Relaxed structures from a DFT study of an ordered monolayer of the sulfonic acid C4H10O3S (R-SO3H → RSO3* + H*, R = butyl, H* on a surface anion) on bare monoclinic ZrO2(-111)

They can include metastable forms, forms that only their symmetry keeps from distorting, and reference structures, such as a clean host or a free molecule. Many lattices were held, and may come from another functional. Learned potentials proposed many of the starting structures, and made any amorphous part.

A slab (8 C, 20 H, 30 O, 2 S and 12 Zr atoms), relaxed in rev-vdW-DF2 with the first 12 atoms held:
72
Lattice="6.3199 3.705 0 -5.6504 3.705 0 0 0 36" pbc="T T F"
O -3.968 3.232 1
O 5.032 4.147 1.446
O -1.214 4.237 1.537
Zr -2.443 2.347 1.899
O 2.582 4.364 1.926
O 1.8 2.027 2.142
Zr 3.832 2.599 2.155
Zr 0.589 0.353 2.428
Zr 0.657 3.833 2.431
O 0.226 5.848 2.948
O -0.562 2.257 3.149
O -3.377 3.098 3.498
O 3.755 2.935 4.141
O 1.04 3.893 4.529
O 0.257 0.316 4.748
Zr -0.112 5.776 5.074
Zr -0.269 2.3 5.337
O -1.392 4.167 5.292
O -2.234 1.724 5.539
Zr -3.361 3.551 5.511
Zr 2.817 3.856 5.771
O 1.812 1.862 6.131
O 1.65 5.684 6.295
O 4.564 3.001 6.64
O -0.304 2.64 7.411
O -3.035 3.504 7.743
O 2.513 3.801 7.9
Zr 1.458 1.725 8.251
O 0.006 5.15 8.549
Zr 1.966 5.722 8.517
O 0.212 0.14 8.572
Zr 4.509 3.237 8.693
Zr -1.25 3.632 9.02
O -2.395 5.433 9.263
O -2.315 1.588 9.497
O 0.549 2.759 9.837
H 3.954 5.244 10.496
H 0.647 2.399 10.748
O 1.669 5.763 10.657
O 5.112 3.09 10.9
O -1.597 3.801 11.13
S 0.85 6.757 11.442
O 0.838 0.638 11.499
O -2.287 1.848 12.396
S -1.534 3.104 12.472
O -0.164 2.996 12.955
H 0.335 5.093 13.013
H -3.401 4.374 13.128
C 0.794 6.091 13.085
H 1.86 5.936 13.327
H -1.867 5.203 13.434
C -2.394 4.242 13.549
H 4.696 3.485 13.751
H -0.11 0.634 13.983
C 0.097 7.044 14.054
C -2.4 3.767 14.997
H -2.898 2.782 15.068
H -1.362 3.61 15.341
C 0.165 6.539 15.497
H 1.499 1.194 15.573
H -0.317 5.549 15.572
H 3.013 2.061 15.781
H 1.22 6.379 15.784
C -3.107 4.776 15.906
H 4.106 3.998 16.198
H -0.647 1.083 16.458
C 5.159 3.813 16.472
C -3.063 4.368 17.378
H -3.544 3.388 17.535
H 5.178 3.433 17.505
H -2.023 4.286 17.734
H 2.07 1.396 18.015

A slab (8 C, 20 H, 30 O, 2 S and 12 Zr atoms), relaxed in rev-vdW-DF2 with the first 12 atoms held:
72
Lattice="6.3199 3.705 0 -5.6504 3.705 0 0 0 36" pbc="T T F"
O -3.968 3.232 1
O 5.032 4.147 1.446
O -1.214 4.237 1.537
Zr -2.443 2.347 1.899
O 2.582 4.364 1.926
O 1.8 2.027 2.142
Zr 3.832 2.599 2.155
Zr 0.589 0.353 2.428
Zr 0.657 3.833 2.431
O 0.226 5.848 2.948
O -0.562 2.257 3.149
O -3.377 3.098 3.498
O 3.764 2.961 4.135
O 1.043 3.902 4.528
O 0.258 0.319 4.753
Zr -0.11 5.782 5.072
O -1.394 4.168 5.25
Zr -0.265 2.306 5.341
Zr -3.356 3.564 5.509
O -2.221 1.729 5.575
Zr 2.811 3.863 5.767
O 1.822 1.877 6.126
O 1.661 5.689 6.303
O 4.51 2.944 6.629
O -0.265 2.729 7.4
O -2.993 3.537 7.732
O 2.527 3.849 7.918
Zr 1.479 1.737 8.249
O 0.173 0.177 8.264
Zr 1.998 5.777 8.506
O 0.046 5.195 8.583
Zr 4.536 3.288 8.659
Zr -1.231 3.671 9.004
O -2.358 5.479 9.256
O -2.287 1.632 9.502
O 0.517 2.656 9.853
H -2.272 1.604 10.514
H 0.957 3.207 10.533
O -4.165 3.585 10.524
O 5.394 3.182 10.84
O 1.438 5.066 10.83
O -1.337 3.934 11.169
S 1.119 6.473 11.216
O -2.159 1.897 12.226
S -1.568 3.227 12.47
H 0.522 2.139 12.627
H 0.64 3.878 12.987
C 1.276 6.64 12.978
H -4.514 3.888 13.122
C 0.059 2.965 13.191
H 2.003 5.854 13.239
O -2.298 4.076 13.397
H -0.643 5.711 13.479
H 5.031 3.756 13.612
C -0.013 6.558 13.787
C -0.046 2.698 14.691
H -0.664 1.802 14.872
H 1.843 1.653 14.951
H 1.957 3.402 15.097
H -0.587 3.539 15.156
C 0.363 6.416 15.269
C 1.32 2.535 15.358
H 0.929 5.476 15.407
H -5.259 3.519 15.553
H -1.547 5.612 15.926
H 4.243 3.669 16.108
C -0.852 6.424 16.19
C 1.187 2.43 16.878
H 0.552 1.574 17.162
H -0.558 6.297 17.244
H 0.72 3.338 17.295
H 2.164 2.299 17.365

A slab (8 C, 20 H, 30 O, 2 S and 12 Zr atoms), relaxed in rev-vdW-DF2 with the first 12 atoms held:
72
Lattice="6.3199 3.705 0 -5.6504 3.705 0 0 0 36" pbc="T T F"
O -3.968 3.232 1
O 5.032 4.147 1.446
O -1.214 4.237 1.537
Zr -2.443 2.347 1.899
O 2.582 4.364 1.926
O 1.8 2.027 2.142
Zr 3.832 2.599 2.155
Zr 0.589 0.353 2.428
Zr 0.657 3.833 2.431
O 0.226 5.848 2.948
O -0.562 2.257 3.149
O -3.377 3.098 3.498
O 3.764 2.944 4.146
O 1.041 3.913 4.527
O 0.243 0.297 4.75
Zr -0.114 5.778 5.086
Zr -0.275 2.299 5.309
O -1.396 4.165 5.268
Zr -3.359 3.553 5.512
O -2.236 1.721 5.56
Zr 2.814 3.843 5.783
O 1.793 1.865 6.06
O 1.664 5.679 6.328
O 4.545 2.974 6.673
O -0.285 2.64 7.376
O -3.041 3.668 7.742
O 2.432 3.686 7.904
Zr 1.421 1.746 8.192
O -5.442 3.826 8.55
Zr 1.988 5.691 8.514
O -0.036 5.113 8.643
Zr 4.539 3.323 8.726
Zr -1.267 3.506 9.045
O -2.302 1.585 9.121
O -2.481 5.466 9.544
O 0.499 2.658 9.848
H -2.566 5.397 10.52
H 0.517 2.149 10.7
O 1.74 5.806 10.667
O 5.162 3.116 10.936
O -1.718 3.634 11.135
O 0.885 0.674 11.505
S 0.911 6.776 11.463
S -1.539 3.15 12.578
O -2.306 1.943 12.817
O -0.124 3.099 12.921
H -3.327 4.569 13.131
H 0.415 5.162 13.093
C 0.891 6.154 13.125
H -1.762 5.406 13.219
H 1.964 5.99 13.327
C -2.294 4.484 13.501
H 0.015 0.749 13.906
H 4.828 3.569 13.864
C 0.252 7.16 14.083
C -2.244 4.23 15.003
H -2.727 3.263 15.229
H -1.195 4.133 15.334
H 1.661 1.725 15.421
H 3.175 2.615 15.492
C 0.453 6.779 15.553
C 2.708 1.653 15.765
H 0.017 5.786 15.755
H 1.533 6.681 15.764
H -0.381 1.404 16.325
H 4.405 4.22 16.314
C 5.488 4.117 16.49
C -2.894 5.168 17.279
H 5.635 3.848 17.547
H -3.374 4.222 17.578
H -1.853 5.142 17.642
H 2.239 2.281 17.804

A slab (4 C, 10 H, 27 O, 1 S and 12 Zr atoms), relaxed in rev-vdW-DF2 with the first 12 atoms held:
54
Lattice="6.3199 3.705 0 -5.6504 3.705 0 0 0 36" pbc="T T F"
O -3.968 3.232 1
O 5.032 4.147 1.446
O -1.214 4.237 1.537
Zr -2.443 2.347 1.899
O 2.582 4.364 1.926
O 1.8 2.027 2.142
Zr 3.832 2.599 2.155
Zr 0.589 0.353 2.428
Zr 0.657 3.833 2.431
O 0.226 5.848 2.948
O -0.562 2.257 3.149
O -3.377 3.098 3.498
O 3.765 2.966 4.151
O 1.047 3.91 4.525
O 0.247 0.306 4.748
Zr -0.12 5.778 5.093
O -1.406 4.172 5.234
Zr -0.267 2.303 5.294
Zr -3.37 3.562 5.509
O -2.223 1.728 5.59
Zr 2.816 3.85 5.804
O 1.796 1.875 6.102
O 1.652 5.674 6.329
O 4.541 2.954 6.696
O -0.233 2.779 7.336
O -3.06 3.622 7.668
O 2.455 3.746 7.949
Zr 1.501 1.768 8.259
Zr 2.011 5.754 8.533
O 0.215 0.191 8.559
O 0.055 5.166 8.739
Zr 4.507 3.298 8.768
Zr -1.264 3.557 8.865
O -2.298 1.671 9.216
O -2.391 5.372 9.373
O 0.393 2.68 9.914
H 0.4 2.055 10.684
O 1.798 6.037 10.756
O 5.142 3.215 10.95
H -1.457 4.643 11.624
S 0.845 6.865 11.562
O 0.725 0.774 11.864
H 0.843 4.011 12.318
H -1.079 2.198 12.454
H -2.751 2.765 12.559
C -1.276 4.363 12.677
C -1.737 2.931 12.943
C 0.201 4.559 13.029
C 0.661 6.013 13.12
H -1.897 5.07 13.258
H 1.655 6.101 13.583
H -0.045 6.641 13.689
H -1.726 2.71 14.024
H 0.392 4.111 14.022

A slab (4 C, 10 H, 27 O, 1 S and 12 Zr atoms), relaxed in rev-vdW-DF2 with the first 12 atoms held:
54
Lattice="6.3199 3.705 0 -5.6504 3.705 0 0 0 36" pbc="T T F"
O -3.968 3.232 1
O 5.032 4.147 1.446
O -1.214 4.237 1.537
Zr -2.443 2.347 1.899
O 2.582 4.364 1.926
O 1.8 2.027 2.142
Zr 3.832 2.599 2.155
Zr 0.589 0.353 2.428
Zr 0.657 3.833 2.431
O 0.226 5.848 2.948
O -0.562 2.257 3.149
O -3.377 3.098 3.498
O 3.762 2.952 4.149
O 1.044 3.909 4.527
O 0.248 0.306 4.75
Zr -0.117 5.781 5.09
Zr -0.27 2.303 5.311
O -1.398 4.171 5.257
Zr -3.364 3.559 5.505
O -2.23 1.725 5.565
Zr 2.815 3.849 5.793
O 1.799 1.871 6.096
O 1.657 5.674 6.324
O 4.548 2.981 6.684
O -0.27 2.706 7.373
O -3.041 3.605 7.674
O 2.451 3.738 7.934
Zr 1.506 1.734 8.242
Zr 2.008 5.74 8.515
O 0.229 0.15 8.577
Zr 4.499 3.311 8.747
O 0.025 5.157 8.659
Zr -1.259 3.566 8.929
O -2.326 1.667 9.256
O -2.399 5.387 9.369
O 0.423 2.578 9.876
H 0.768 3.033 10.667
O 1.634 5.653 10.774
O 5.15 3.188 10.947
O -0.433 4.495 11.5
S 0.308 5.763 11.469
H 0.515 1.153 11.821
H 2.909 1.735 12.344
H 1.846 3.124 12.649
H -3.576 3.08 12.767
C 0.868 1.176 12.864
C 2.083 2.098 12.975
C 0.723 6.162 13.169
C -4.453 3.459 13.321
H 0.025 1.571 13.461
H 0.975 5.187 13.614
H -0.223 6.516 13.611
H 2.446 2.157 14.016
H -4.17 3.465 14.389

A slab (4 C, 10 H, 27 O, 1 S and 12 Zr atoms), relaxed in rev-vdW-DF2 with the first 12 atoms held:
54
Lattice="6.3199 3.705 0 -5.6504 3.705 0 0 0 36" pbc="T T F"
O -3.968 3.232 1
O 5.032 4.147 1.446
O -1.214 4.237 1.537
Zr -2.443 2.347 1.899
O 2.582 4.364 1.926
O 1.8 2.027 2.142
Zr 3.832 2.599 2.155
Zr 0.589 0.353 2.428
Zr 0.657 3.833 2.431
O 0.226 5.848 2.948
O -0.562 2.257 3.149
O -3.377 3.098 3.498
O 3.77 2.98 4.147
O 1.051 3.914 4.524
O 0.246 0.312 4.748
Zr -0.118 5.78 5.088
O -1.409 4.171 5.197
Zr -0.267 2.311 5.3
Zr -3.368 3.578 5.505
O -2.213 1.732 5.626
Zr 2.818 3.85 5.799
O 1.791 1.889 6.097
O 1.658 5.683 6.317
O 4.518 2.905 6.693
O -0.199 2.872 7.338
O -3.032 3.664 7.66
O 2.466 3.767 7.948
Zr 1.517 1.791 8.26
O 0.189 0.231 8.377
Zr 2.023 5.79 8.494
Zr 4.529 3.334 8.755
O 0.104 5.198 8.847
Zr -1.256 3.585 8.869
O -2.28 1.696 9.18
O -2.37 5.397 9.377
O 0.386 2.648 9.943
O 1.969 6.463 10.607
H 0.372 2.105 10.765
O 5.231 3.371 10.898
S 0.908 6.934 11.56
O 0.644 0.741 12.244
H 2.552 4.568 12.202
H 0.065 4.862 12.176
C 0.716 5.576 12.708
C 2.027 4.91 13.111
H 3.383 2.475 13.291
H 0.987 3.068 13.573
H 2.691 5.637 13.61
H 0.158 5.988 13.564
C 1.762 3.71 14.027
C 3.021 2.876 14.251
H 3.828 3.483 14.697
H 2.825 2.023 14.919
H 1.357 4.061 14.993
